DFT results

When the first intermediate in the aqueous cleavage of the Si-O bond of Si(OH)3-OSiH3 (a cluster model of SiO2) by two HF (3 further explicit waters, etchant at 1 mol/L, its parts already together, associative path; at this point: adduct) is calculated with B3LYP-D4/C-PCM, the Si-O bond distance (bond to the leaving group) is 1.766 Å, the length of the new Si-F bond is 1.740 Å and the angle between the newly bound group and the leaving group at the reaction center is 179 degrees. We ran r²SCAN on an H atom (neighbours Zn at 1.69 Å (which has 4 O), In at 1.91 Å (5 O); nearest O at 2.48 and 2.49 Å) at interstitial H (charge -1; as H on metal; nearest metals Zn at 1.7 Å, In at 1.9 Å, In at 2.6 Å, Zn at 2.7 Å and In at 3.0 Å) in amorphous mixed oxide of indium, gallium and zinc in the atomic proportions 2:1:1 (remark: such values missed their lab check, which had only other elements; a learned potential made the glass; usually not the lowest form at this charge) and found that its ²H quadrupolar coupling constant (C_Q) is 0.043 MHz and its asymmetry parameter η of the electric field gradient tensor is 0.50. We ran PBEsol on HSE06 geometries on the point defect Mn_{Hf} in monoclinic HfO2 (charge -1, spin 2, about C1 symmetry, nucleus: Mn with 6 O at 1.88 to 2.26 Å, part of the defect and with the most spin) and found that its local spin population from Voronoi analysis is 3.678 electrons. We ran transition-state theory on r²SCAN+rVV10 on the reaction N-H* + MoCl5 → N-MoCl4* + HCl at a full inhibitor layer of hexafluoroacetylacetone (enol) (bound by Hhfac + NH2* → C5HO2F6* + NH3; 1.7 per nm²) on amorphous Si3N4 with 4.3×10¹⁴ cm⁻² NH2 and 4.3×10¹⁴ cm⁻² NH (1.16 nm² cell, gas at 10 Pa) (remark: not checked against measurements; its edge-sharing tetrahedra may be unusually reactive; one patch of a glass that a learned potential made; the slab has a lower form; with estimated vibrations) and found that its Arrhenius activation energy for reaction from the adsorbed state (400 °C) is 1.16 eV, its log10 of the attempt frequency for reaction from the adsorbed state in s⁻¹ at 400 °C is 11.5, its decadic logarithm of the rate coefficient in s⁻¹ for reaction out of the adsorbed state at 400 °C is 2.8, its lg(k_rev/s⁻¹), T = 400 °C is 11.0 and its lg of the reactive collision probability at the surface at 400 °C is -9.9. We ran rev-vdW-DF2 on r²SCAN+rVV10 geometries on one Sn atom on free-standing monolayer 1H-MoTe2 with two Te vacancies, one in each face and as close as they can be (remark: not checked against measurements; leaving the opening costs more) and found that its trans-sheet penetration energy barrier measured from the as-landed position is 0.62 eV. When the reaction Ru(dmbd)(CO)3* → Ru(CH3C(CH)C(CH2)CH3)(CO)3* + H* on Ru/Si-terminated CsCl-type RuSi(110) (dmbd: 2,3-dimethylbutadiene) is calculated with rev-vdW-DF2 (remark: this method puts whole depositions too far uphill), the surface reaction energy ΔE, each adsorbate in its own cell is -1.01 eV. When an O vacancy with one H inside, in amorphous GaZnO (cation ratio Ga:Zn = 5:1) (charge +1, with H bonded to Ga at 1.56 Å, Zn at 2.17 Å, and 2.45 Å from the nearest O) is calculated with r²SCAN (remark: a learned potential made the glass; this method's wavenumbers just missed their lab check), the highest hydrogen mode frequency, harmonic is 1932 1/cm and the H Bader charge is -0.43 e. We ran CCSD(T)//ωB97X-D3(BJ) on the gas-phase dissociative ionization e⁻ + TiCp(OH) → TiCp + OH⁺ + 2 e⁻ (remark: not checked against measurements; a ground state's spin is unsure) and found that its reaction threshold energy from thermochemistry at 0 K is 18.54 eV. When interstitial He at the I3 (T2) stacking fault on (0001) in Ge (P63/mmc) (charge 0, relative to its lowest site in the bulk) is calculated with HSE06 on r²SCAN geometries (VASP) (remark: not checked against measurements), the E_seg (0.0 Å from the fault midplane, coordinated by 6 Ge) is -0.005 eV. When the H_{i}–Ti_{Hf} pair in ordered Hf0.5Zr0.5O2 (Pc, monoclinic) (polar orthorhombic phase, Hf and Zr in alternate (001) planes, charge +1, C1 symmetry, local vibrational mode: the highest of 2, mainly a stretch of O-H) is calculated with r²SCAN, the wave number within the harmonic approximation is 3624 1/cm, the wavenumber ν̃ in the harmonic approximation for ²H on the defect's H site is 2635 1/cm and the harmonic LVM frequency with one ¹⁶O located 0.97 Å from the defect H replaced by ¹⁸O is 3612 1/cm. We ran r²SCAN on an O atom (bonded to 1 Ga and 3 Zn at 1.86 to 2.22 Å) in amorphous mixed oxide of indium, gallium and zinc in the atomic proportions 4:2:3 (defect-free, quenched sample 2) (remark: such values missed their lab check; a learned potential made the glass) and found that its ¹⁷O quadrupolar coupling constant C_Q is 3.32 MHz and its asymmetry parameter η of the electric field gradient tensor is 0.64. When a Ga atom (bonded to 4 O; 3.79 Å from the defect) at an O vacancy holding two H (charge 0; as two H on metals; the missing O was bonded to 2 Ga and 1 Zn; nearest metals Ga at 1.8 Å, Zn at 1.9 Å, Ga at 2.2 Å, Zn at 3.2 Å and Ga at 3.2 Å) in non-crystalline Ga-Zn oxide of metal composition Ga:Zn = 1:1 is calculated with r²SCAN (remark: such values missed their lab check; a learned potential made the glass), the ⁷¹Ga quadrupole coupling constant (C_Q) is 5.6 MHz and the asymmetry parameter η of the electric field gradient tensor is 0.85. When the gas-phase dissociation BCl2(NEt2) → BCl2 + NEt2 is calculated with r²SCAN-D4//ωB97X-D3(BJ) (remark: not checked against measurements), the bond cleavage energy at 0 K is 4.93 eV. We ran harmonic transition-state theory on rev-vdW-DF2 on the reaction CH3NH* → CH3* + NH* on Sc/Si-terminated ScSi(010) (axes c < a < b) (remark: this method missed its lab check on barriers; the program warned about an electronic state) and found that its log10(k_rev/s⁻¹) at 300 °C, per site at unit coverages is -2.7. We ran LDA on wurtzite GaN with La on 16.7% of the cation sites (stress-free, one quasi-random Ga40La8N48 cell) (remark: not checked against measurements) and found that its thickness-extensional coupling factor squared, k_t² is 2.8 %. We ran HSE on indium-doped wurtzite ZnO (12.5% of the cation sites) with 6.25% compensating cation vacancies (stress-free, one quasi-random Zn39In6O48 cell) (remark: the same calculation in r2SCAN+rVV10 missed its lab check) and found that its optical dielectric constant normal to the c-axis is 3.73 and its high-frequency dielectric constant parallel to the c axis is 3.80. When Sc,Nb-codoped polar orthorhombic ZrO2 (Pca2₁) with 12.5% Sc and 12.5% Nb on the cation sites (stress-free, one quasi-random Zr24Sc4Nb4O64 cell) is calculated with r²SCAN (remark: not checked against measurements), the unit-cell parameter a is 5.268 Å, the lattice parameter b is 5.038 Å and the lattice parameter c is 5.072 Å. When an isolated pair of neutral Ag atoms (lowest electronic state found, classical scattering by the repulsive part of the potential, Ag striking Ag at rest, by laboratory energy) is calculated with scalar-relativistic r²SCAN (remark: not checked against measurements), the nuclear stopping power per unit atomic number density at 200 eV is 525 eV Å², the nuclear stopping power per unit atomic number density at 600 eV is 1010 eV Å², the nuclear stopping power per unit atomic number density at 2000 eV is 1880 eV Å² and the nuclear stopping power per unit atomic number density at 6000 eV is 3120 eV Å². We ran harmonic transition-state theory on r²SCAN+rVV10//rev-vdW-DF2 on the reaction Ru(CH2CHCH2)2(cod)* + O* → Ru(CH2CHCH2)(CH2CHCH)(cod)* + OH* on Ru(0001) (cod: 1,5-cyclooctadiene) (remark: the same calculation in rev-vdW-DF2 missed its lab check on barriers; a lower path, on which other bonds change too, may exist) and found that its log10 of the site-normalized forward rate constant in s⁻¹ at unit coverages, 200 °C is 0.6, its log10 of the site-normalized forward rate constant in s⁻¹ at unit coverages, 300 °C is 2.9, its log10 of the site-normalized forward rate constant in s⁻¹ at unit coverages, 400 °C is 4.5 and its log10(k_rev/s⁻¹) at 300 °C, per site at unit coverages is -17.6. When Mo(CO)6 adsorbed on a full inhibitor layer of butylphosphonic acid (bound by BuPO3H2 + OH* → PC4H10O3* + H2O; 5.4 per nm²), less one molecule per cell, on a-Al2O3 slab with 7.2 surface OH per nm² (1.11 nm² cell) is calculated with optB88-vdW//r²SCAN+rVV10 (remark: not checked against measurements; one patch of a glass that a learned potential made; the reference layer relaxed to a lower form; the slab has a lower form), the molecular adsorption energy (negative if bound) is -0.83 eV. We ran harmonic transition-state theory on rev-vdW-DF2 on Mo((CH3)3CN)(NH)* → Mo(NH)* + (CH3)3CN* on the Mo/N-terminated β-Mo2N(001) surface (remark: this method missed its lab check on barriers; the program warned about an electronic state; only an estimate, as no saddle converged) and found that its lg(k_fwd/s⁻¹) at 200 °C is -1.8, its lg(k_fwd/s⁻¹) at 300 °C is 0.8, its lg(k_fwd/s⁻¹) at 400 °C is 2.6 and its log10(k_rev/s⁻¹) at 300 °C, per site at unit coverages is 10.1. We ran binary-encounter-Bethe (BEB) theory on Hartree-Fock orbitals with an ωB97M-V threshold on gaseous TaOCl2 (name: dichlorooxotantalum) (remark: not checked against measurements; Hartree-Fock's electronic state may differ from DFT's) and found that its k_ion (Maxwellian electrons, kBT = 2 eV) is 1.8e-16 m³/s, its k_ion (Maxwellian electrons, kBT = 3 eV) is 1.7e-15 m³/s, its k_ion (Maxwellian electrons, kBT = 5 eV) is 1.2e-14 m³/s and its k_ion (Maxwellian electrons, kBT = 10 eV) is 7.1e-14 m³/s. We ran r²SCAN ΔSCF on r²SCAN+rVV10 geometries on a surface Ru atom (bonded to 6 Al and 4 Ru, and to F and Ta of the adsorbate; 0.1 Å above the adsorbate-free surface's top heavy atom; one of 2 alike) beside intact adsorbed TaF5 on bare RuAl (110) substrate (coverage 1.00 per nm²) (remark: its lab check passed, but had no case like this; its calibration, in a metal, may not carry over) and found that its Ru 3d5/2 binding energy (referenced to the Fermi level, calibrated to one measured line) is 278.85 eV. When one NH3 molecule in organosilicate glass (SiCOH) with one methyl group to each Si (modelled as Si22C22O33H66) (at one cell's lowest site, centred 2.28 Å from the nearest atom of the undisturbed glass, closest contact H to H 2.31 Å) is calculated with r²SCAN on r²SCAN+rVV10 geometries (remark: not checked against measurements; the glass is a bond-switching model), the incorporation energy relative to the isolated gas species (negative if bound) is -0.22 eV.